First-principles data

Crystal, System, Functional, Remark, Result
Cu-doped Ir Σ5 (310)[001] symmetric tilt grain boundary (fcc), "replacing iridium 1.8 Å from the grain-boundary plane, one solute atom for every 0.94 nm²", DFT (r2SCAN), this method missed its lab check, segregation energy relative to a substitutional site in bulk Ir (negative = favorable segregation) -0.15 eV
interfacial Th in the Ir(111)/N-TiN(111) coincidence interface (N-terminated TiN), "on the most open Ir position, 1 solute per 1.02 nm², 16:13 surface-cell ratio, 13.9° in-plane rotation, TiN under 0.8% and 0.8% strain", DFT (r2SCAN), "not checked against measurements; an idealized interface, with no sites tried inside the TiN; the solute relaxes over 1 Å off that site", segregation energy relative to a substitutional site in bulk Ir (negative = favorable segregation) -3.53 eV
O at the coincidence interface of Ir(111) with O-terminated α-quartz SiO2(0001), "on the most open Ir position, 1 solute per 0.83 nm², 13:4 surface-cell ratio, 13.9° in-plane rotation, SiO2 under -0.4% and -0.4% strain", DFT (r2SCAN), "not checked against measurements; an idealized interface, with no sites tried inside the SiO2; the partner has distorted; the solute relaxes over 1 Å off that site", segregation energy relative to a substitutional site in bulk Ir (negative = favorable segregation) -2.27 eV
P segregant at the coincidence interface between Ir(111) and β-Si3N4(0001), "one solute per 1.60 nm² of interface, lattice-matched at 25:3 surface cells with a 30° twist, mismatch strain of 3.2% and 3.2% taken up by Si3N4", RPBE, "not checked against measurements; an idealized interface, with no sites tried inside the Si3N4", "segregation energy at the most stable site, relative to a substitutional site in bulk Ir (negative = favorable segregation) -1.98 eV"
"Al at the Ir(111)‖3C-SiC(111) coincidence interface, SiC being Si-terminated", "one solute per 0.77 nm² of interface, lattice-matched at 4:3 surface cells with a 30° twist, mismatch strain of 1.9% and 1.9% taken up by SiC", DFT (r2SCAN), "not checked against measurements; an idealized interface, with no sites tried inside the SiC", "segregation energy at the most stable site, relative to a substitutional site in bulk Ir (negative = favorable segregation) -0.30 eV"